First-principles data

F-for-O substitution in amorphous Ga-Zn oxide with 2 Ga to every 1 Zn; HISS (remark: a learned potential made the glass; not checked against measurements); transition energy E(+1/-1), standard deviation over sites: 0.32 eV
Cl-for-O substitution in amorphous In-Zn oxide with 5 In to every 1 Zn; HISS (remark: a learned potential made the glass; not checked against measurements; some sites trap no further electrons; some of its traps are shallow in r2SCAN, and may ionise in a larger cell); transition energy E(+1/-1), standard deviation over sites: 0.46 eV